DFT results

crystal & system & method & remark & initial-state contribution to the Ga 1s binding energy shift from the average over Ga atoms in the defect-free film [eV] & initial-state Ga 1s core-level binding energy shift relative to the same atom in the defect-free structure [eV] \\
\hline
amorphous Ga-Zn oxide (Ga:Zn = 2:1) & Ga atom (bonded to 4 O; 2.85 Å from the defect) at interstitial H (charge -1; as a hydroxyl; nearest metals Ga at 2.4 Å, Ga at 2.4 Å, Ga at 2.6 Å, Ga at 2.9 Å and Ga at 3.0 Å) & DFT-r2SCAN & not checked against measurements; a learned potential made the glass; metals trap two of the electrons; includes a lasting rearrangement of the glass; without the cell's charged background, about 0.2 eV higher per unit of positive charge; with the core hole its sign may differ & 0.33 & -0.29 \\
amorphous Ga2O3 & Ga atom (bonded to 4 O; to 5 O without the defect; 3.62 Å from the defect) at interstitial H (charge -1; as H on metal; nearest metals Ga at 1.6 Å, Ga at 1.8 Å, Ga at 3.3 Å, Ga at 3.3 Å and Ga at 3.4 Å) & DFT-r2SCAN & not checked against measurements; a learned potential made the glass; usually not the lowest form at this charge; without the cell's charged background, about 0.2 eV higher per unit of positive charge; with the core hole its sign may differ & -0.36 & 0.00 \\
amorphous oxide of In and Ga in the atomic ratio 1:5 & Ga atom (neighbours O at 1.78, 1.85, 1.91 and 1.96 Å; nearest metal In at 3.10 Å; 1.64 Å from the defect) at an O vacancy (charge +2; the missing O was bonded to 3 Ga; nearest metals Ga at 1.6 Å, Ga at 2.4 Å, Ga at 3.1 Å, In at 3.3 Å and Ga at 3.6 Å) & DFT-r2SCAN & not checked against measurements; a learned potential made the glass; includes a lasting rearrangement of the glass; without the cell's charged background, about 0.2 eV higher per unit of positive charge; with the core hole its sign may differ & 0.15 & 0.39 \\
amorphous In-Ga oxide (In:Ga = 1:2) & Ga atom (bonded to 5 O; 3.97 Å from the defect) at interstitial H (charge -1; as H on metal; nearest metals Ga at 1.6 Å, In at 1.9 Å, Ga at 2.9 Å, Ga at 3.3 Å and In at 3.6 Å) & DFT-r2SCAN & not checked against measurements; a learned potential made the glass; usually not the lowest form at this charge; without the cell's charged background, about 0.2 eV higher per unit of positive charge; with the core hole its sign may differ & 0.07 & -0.03 \\
amorphous oxide of Ga and Zn in the atomic ratio 1:1 & Ga atom (with a share of the trapped electrons; neighbours O at 1.87, 1.88 and 2.03 Å; H at 1.99 Å; nearest metal Zn at 2.40 Å; 1.72 Å from the defect) at an O vacancy holding one H (charge -1; as H on metal; the missing O was bonded to 2 Ga and 1 Zn; nearest metals Ga at 1.7 Å, Ga at 2.0 Å, Zn at 2.2 Å, Ga at 3.6 Å and Ga at 3.6 Å) & DFT-r2SCAN & not checked against measurements; a learned potential made the glass; metals trap two of the electrons; without the cell's charged background, about 0.2 eV higher per unit of positive charge; with the core hole its sign may differ & -0.04 & -0.09 \\